{"formula": "Mg2AsPS6", "sg": "R3", "xc": "mBEEF", "hole effective mass (harmonic mean over directions) [m₀]": 1.166}